Computed values

Within DFT (PBEsol), Zr2AuAg (space group P4/mmm) is found to have a directionally averaged resistivity–mean free path product of 6.383 10⁻¹⁶ Ω m², an ab-plane ρ × λ of 5.679 10⁻¹⁶ Ω m², a ρλ along the c-axis of 8.486 10⁻¹⁶ Ω m², a Voigt-Reuss-Hill Poisson ratio ν_VRH of 0.368, a speed of sound (longitudinal, polycrystalline) of 4.043 km s⁻¹ and a vt (polycrystal) of 1.845 km s⁻¹.
Hf2WAg (space group P4/mmm) was studied in DFT (PBEsol), where its directionally averaged resistivity–mean free path product equals 10.10 10⁻¹⁶ Ω m², its ab-plane ρ × λ equals 9.798 10⁻¹⁶ Ω m², its ρλ along the c-axis equals 10.77 10⁻¹⁶ Ω m², its Voigt-Reuss-Hill Poisson ratio ν_VRH equals 0.336, its speed of sound (longitudinal, polycrystalline) equals 3.868 km s⁻¹ and its vt (polycrystal) equals 1.921 km s⁻¹.
LaPtP (space group P-6m2) was studied in DFT (PBEsol), where its directionally averaged resistivity–mean free path product equals 27.99 10⁻¹⁶ Ω m², its ab-plane ρ × λ equals 28.82 10⁻¹⁶ Ω m², its ρλ along the c-axis equals 26.46 10⁻¹⁶ Ω m², its Voigt-Reuss-Hill Poisson ratio ν_VRH equals 0.329, its speed of sound (longitudinal, polycrystalline) equals 4.399 km s⁻¹ and its vt (polycrystal) equals 2.222 km s⁻¹.
Within DFT (r2SCAN), ScTiS (space group P4/nmm) is found to have a directionally averaged resistivity–mean free path product of 28.04 10⁻¹⁶ Ω m², an ab-plane ρ × λ of 23.86 10⁻¹⁶ Ω m² and a ρλ along the c-axis of 43.15 10⁻¹⁶ Ω m².
Within DFT (PBEsol), MgRh2B2 (space group I4/mmm) (using the MgCo2B2 cell parameters) (remark: doubtful: two programs disagree under PBEsol) is found to have a directionally averaged resistivity–mean free path product of 15.71 10⁻¹⁶ Ω m² and an ab-plane ρ × λ of 12.83 10⁻¹⁶ Ω m².
Sc2InN (space group R-3m) was studied in DFT (PBEsol), where its directionally averaged resistivity–mean free path product equals 12.97 10⁻¹⁶ Ω m², its ab-plane ρ × λ equals 10.07 10⁻¹⁶ Ω m², its ρλ along the c-axis equals 30.52 10⁻¹⁶ Ω m², its Voigt-Reuss-Hill Poisson ratio ν_VRH equals 0.233, its speed of sound (longitudinal, polycrystalline) equals 6.079 km s⁻¹ and its vt (polycrystal) equals 3.587 km s⁻¹.
Within DFT (PBEsol), WNi2Al (space group P4/mmm) is found to have a directionally averaged resistivity–mean free path product of 6.593 10⁻¹⁶ Ω m², an ab-plane ρ × λ of 5.658 10⁻¹⁶ Ω m², a ρλ along the c-axis of 9.845 10⁻¹⁶ Ω m², a Voigt-Reuss-Hill Poisson ratio ν_VRH of 0.312, a speed of sound (longitudinal, polycrystalline) of 5.610 km s⁻¹ and a vt (polycrystal) of 2.930 km s⁻¹.
Within DFT (PBEsol), V2IrC (space group R3m) is found to have a directionally averaged resistivity–mean free path product of 12.62 10⁻¹⁶ Ω m², an ab-plane ρ × λ of 11.19 10⁻¹⁶ Ω m², a ρλ along the c-axis of 16.93 10⁻¹⁶ Ω m², a Voigt-Reuss-Hill Poisson ratio ν_VRH of 0.271, a speed of sound (longitudinal, polycrystalline) of 6.698 km s⁻¹ and a vt (polycrystal) of 3.754 km s⁻¹.
Within DFT (PBEsol), ZrCu2Ga (space group P4/mmm) is found to have a directionally averaged resistivity–mean free path product of 8.608 10⁻¹⁶ Ω m², an ab-plane ρ × λ of 12.45 10⁻¹⁶ Ω m², a ρλ along the c-axis of 5.325 10⁻¹⁶ Ω m², a Voigt-Reuss-Hill Poisson ratio ν_VRH of 0.341, a speed of sound (longitudinal, polycrystalline) of 4.924 km s⁻¹ and a vt (polycrystal) of 2.417 km s⁻¹.
NiAg3 (space group P4/mmm) was studied in DFT (PBEsol), where its directionally averaged resistivity–mean free path product equals 9.394 10⁻¹⁶ Ω m², its ab-plane ρ × λ equals 8.964 10⁻¹⁶ Ω m², its ρλ along the c-axis equals 10.39 10⁻¹⁶ Ω m², its Voigt-Reuss-Hill Poisson ratio ν_VRH equals 0.367, its speed of sound (longitudinal, polycrystalline) equals 4.253 km s⁻¹ and its vt (polycrystal) equals 1.950 km s⁻¹.
MgZr2Si (space group P4/mmm) was studied in DFT (PBEsol), where its directionally averaged resistivity–mean free path product equals 10.04 10⁻¹⁶ Ω m², its ab-plane ρ × λ equals 9.708 10⁻¹⁶ Ω m², its ρλ along the c-axis equals 10.77 10⁻¹⁶ Ω m², its Voigt-Reuss-Hill Poisson ratio ν_VRH equals 0.297, its speed of sound (longitudinal, polycrystalline) equals 5.673 km s⁻¹ and its vt (polycrystal) equals 3.048 km s⁻¹.
LaYCuZn (space group P4mm) was studied in DFT (PBEsol), where its directionally averaged resistivity–mean free path product equals 12.60 10⁻¹⁶ Ω m², its ab-plane ρ × λ equals 11.57 10⁻¹⁶ Ω m², its ρλ along the c-axis equals 15.29 10⁻¹⁶ Ω m², its Voigt-Reuss-Hill Poisson ratio ν_VRH equals 0.322, its speed of sound (longitudinal, polycrystalline) equals 3.853 km s⁻¹ and its vt (polycrystal) equals 1.975 km s⁻¹.
Within DFT (PBEsol), ScYPt2 (space group P4/mmm) is found to have a directionally averaged resistivity–mean free path product of 8.834 10⁻¹⁶ Ω m², an ab-plane ρ × λ of 8.840 10⁻¹⁶ Ω m², a ρλ along the c-axis of 8.820 10⁻¹⁶ Ω m², a Voigt-Reuss-Hill Poisson ratio ν_VRH of 0.362, a speed of sound (longitudinal, polycrystalline) of 4.063 km s⁻¹ and a vt (polycrystal) of 1.887 km s⁻¹.
Within DFT (PBEsol), Ta2WIr (space group Fm-3m) is found to have a directionally averaged resistivity–mean free path product of 9.161 10⁻¹⁶ Ω m², a Voigt-Reuss-Hill Poisson ratio ν_VRH of 0.318, a speed of sound (longitudinal, polycrystalline) of 4.784 km s⁻¹, a vt (polycrystal) of 2.470 km s⁻¹ and a ΘD (elastic) of 325.8 K.
Within DFT (PBEsol), TiNbMoGe (space group P4mm) is found to have a directionally averaged resistivity–mean free path product of 11.29 10⁻¹⁶ Ω m², an ab-plane ρ × λ of 9.844 10⁻¹⁶ Ω m², a ρλ along the c-axis of 16.01 10⁻¹⁶ Ω m², a Voigt-Reuss-Hill Poisson ratio ν_VRH of 0.303, a speed of sound (longitudinal, polycrystalline) of 6.068 km s⁻¹ and a vt (polycrystal) of 3.229 km s⁻¹.
Within DFT (PBEsol), HfNbC (space group R3m) is found to have a directionally averaged resistivity–mean free path product of 10.71 10⁻¹⁶ Ω m², an ab-plane ρ × λ of 12.25 10⁻¹⁶ Ω m², a ρλ along the c-axis of 8.564 10⁻¹⁶ Ω m², a Voigt-Reuss-Hill Poisson ratio ν_VRH of 0.373, a speed of sound (longitudinal, polycrystalline) of 4.869 km s⁻¹ and a vt (polycrystal) of 2.192 km s⁻¹.
Within DFT (PBEsol), MgScHf (space group P3m1) is found to have a directionally averaged resistivity–mean free path product of 20.00 10⁻¹⁶ Ω m², an ab-plane ρ × λ of 17.03 10⁻¹⁶ Ω m², a ρλ along the c-axis of 30.71 10⁻¹⁶ Ω m², a Voigt-Reuss-Hill Poisson ratio ν_VRH of 0.262, a speed of sound (longitudinal, polycrystalline) of 4.271 km s⁻¹ and a vt (polycrystal) of 2.425 km s⁻¹.
Within DFT (PBEsol), Hf2NbAg (space group P4/mmm) is found to have a directionally averaged resistivity–mean free path product of 9.198 10⁻¹⁶ Ω m², an ab-plane ρ × λ of 8.024 10⁻¹⁶ Ω m², a ρλ along the c-axis of 13.01 10⁻¹⁶ Ω m² and a Voigt-Reuss-Hill Poisson ratio ν_VRH of 0.371.
Within DFT (PBEsol), PtCuAl2 (space group I-4m2) is found to have a directionally averaged resistivity–mean free path product of 14.43 10⁻¹⁶ Ω m², an ab-plane ρ × λ of 12.41 10⁻¹⁶ Ω m², a ρλ along the c-axis of 21.42 10⁻¹⁶ Ω m², a Voigt-Reuss-Hill Poisson ratio ν_VRH of 0.331, a speed of sound (longitudinal, polycrystalline) of 5.179 km s⁻¹ and a vt (polycrystal) of 2.603 km s⁻¹.
Within DFT (PBEsol), NbZn (space group P4/mmm) is found to have a directionally averaged resistivity–mean free path product of 9.582 10⁻¹⁶ Ω m², an ab-plane ρ × λ of 7.495 10⁻¹⁶ Ω m², a ρλ along the c-axis of 21.62 10⁻¹⁶ Ω m², a Voigt-Reuss-Hill Poisson ratio ν_VRH of 0.310, a speed of sound (longitudinal, polycrystalline) of 5.472 km s⁻¹ and a vt (polycrystal) of 2.873 km s⁻¹.
Within DFT (PBEsol), HfPd2Cu (space group I4/mmm) is found to have a directionally averaged resistivity–mean free path product of 13.67 10⁻¹⁶ Ω m², an ab-plane ρ × λ of 14.95 10⁻¹⁶ Ω m², a ρλ along the c-axis of 11.66 10⁻¹⁶ Ω m², a Voigt-Reuss-Hill Poisson ratio ν_VRH of 0.328, a speed of sound (longitudinal, polycrystalline) of 4.750 km s⁻¹ and a vt (polycrystal) of 2.402 km s⁻¹.
Within DFT (PBEsol), LaHfAs2 (space group R-3m) is found to have a directionally averaged resistivity–mean free path product of 16.83 10⁻¹⁶ Ω m², an ab-plane ρ × λ of 16.25 10⁻¹⁶ Ω m², a ρλ along the c-axis of 18.14 10⁻¹⁶ Ω m², a Voigt-Reuss-Hill Poisson ratio ν_VRH of 0.264, a speed of sound (longitudinal, polycrystalline) of 4.566 km s⁻¹ and a vt (polycrystal) of 2.586 km s⁻¹.
Within DFT (PBEsol), Y2CuTe (space group R3m) is found to have a directionally averaged resistivity–mean free path product of 18.14 10⁻¹⁶ Ω m², an ab-plane ρ × λ of 18.20 10⁻¹⁶ Ω m², a ρλ along the c-axis of 18.04 10⁻¹⁶ Ω m², a Voigt-Reuss-Hill Poisson ratio ν_VRH of 0.327, a speed of sound (longitudinal, polycrystalline) of 4.082 km s⁻¹ and a vt (polycrystal) of 2.069 km s⁻¹.
WMoRh2 (space group I4/mmm) was studied in DFT (PBEsol), where its directionally averaged resistivity–mean free path product equals 7.530 10⁻¹⁶ Ω m², its ab-plane ρ × λ equals 7.339 10⁻¹⁶ Ω m², its ρλ along the c-axis equals 7.942 10⁻¹⁶ Ω m², its Voigt-Reuss-Hill Poisson ratio ν_VRH equals 0.272, its speed of sound (longitudinal, polycrystalline) equals 6.155 km s⁻¹ and its vt (polycrystal) equals 3.443 km s⁻¹.
Within DFT (PBEsol), ZnYSn2 (space group I4/mmm) is found to have a directionally averaged resistivity–mean free path product of 13.65 10⁻¹⁶ Ω m², an ab-plane ρ × λ of 12.73 10⁻¹⁶ Ω m², a ρλ along the c-axis of 15.96 10⁻¹⁶ Ω m², a Voigt-Reuss-Hill Poisson ratio ν_VRH of 0.244, a speed of sound (longitudinal, polycrystalline) of 4.182 km s⁻¹ and a vt (polycrystal) of 2.434 km s⁻¹.
Au2GeSb (space group R3m) was studied in DFT (PBEsol), where its directionally averaged resistivity–mean free path product equals 9.892 10⁻¹⁶ Ω m², its ab-plane ρ × λ equals 10.05 10⁻¹⁶ Ω m², its ρλ along the c-axis equals 9.596 10⁻¹⁶ Ω m², its Voigt-Reuss-Hill Poisson ratio ν_VRH equals 0.442, its speed of sound (longitudinal, polycrystalline) equals 3.084 km s⁻¹ and its vt (polycrystal) equals 0.997 km s⁻¹.
Within DFT (PBEsol), PtPdZn (space group I4mm) is found to have a directionally averaged resistivity–mean free path product of 8.816 10⁻¹⁶ Ω m², an ab-plane ρ × λ of 8.074 10⁻¹⁶ Ω m², a ρλ along the c-axis of 10.80 10⁻¹⁶ Ω m², a Voigt-Reuss-Hill Poisson ratio ν_VRH of 0.354, a speed of sound (longitudinal, polycrystalline) of 4.508 km s⁻¹ and a vt (polycrystal) of 2.140 km s⁻¹.
Within DFT (PBEsol), ZrInAl2 (space group I-4m2) is found to have a directionally averaged resistivity–mean free path product of 16.80 10⁻¹⁶ Ω m², an ab-plane ρ × λ of 16.39 10⁻¹⁶ Ω m², a ρλ along the c-axis of 17.69 10⁻¹⁶ Ω m², a Voigt-Reuss-Hill Poisson ratio ν_VRH of 0.201, a speed of sound (longitudinal, polycrystalline) of 5.917 km s⁻¹ and a vt (polycrystal) of 3.620 km s⁻¹.
CuRh3 (space group P4/mmm) was studied in DFT (PBEsol), where its directionally averaged resistivity–mean free path product equals 6.101 10⁻¹⁶ Ω m², its ab-plane ρ × λ equals 5.455 10⁻¹⁶ Ω m², its ρλ along the c-axis equals 7.993 10⁻¹⁶ Ω m², its Voigt-Reuss-Hill Poisson ratio ν_VRH equals 0.282, its speed of sound (longitudinal, polycrystalline) equals 5.988 km s⁻¹ and its vt (polycrystal) equals 3.299 km s⁻¹.
Within DFT (PBEsol), Ti2InZn (space group P4/mmm) is found to have a directionally averaged resistivity–mean free path product of 11.71 10⁻¹⁶ Ω m², an ab-plane ρ × λ of 9.037 10⁻¹⁶ Ω m², a ρλ along the c-axis of 28.75 10⁻¹⁶ Ω m², a Voigt-Reuss-Hill Poisson ratio ν_VRH of 0.294, a speed of sound (longitudinal, polycrystalline) of 5.234 km s⁻¹ and a vt (polycrystal) of 2.828 km s⁻¹.
Within DFT (PBEsol), VMoC2 (space group R3m) is found to have a directionally averaged resistivity–mean free path product of 9.993 10⁻¹⁶ Ω m², an ab-plane ρ × λ of 12.26 10⁻¹⁶ Ω m², a ρλ along the c-axis of 7.297 10⁻¹⁶ Ω m², a Voigt-Reuss-Hill Poisson ratio ν_VRH of 0.238, a speed of sound (longitudinal, polycrystalline) of 9.234 km s⁻¹ and a vt (polycrystal) of 5.412 km s⁻¹.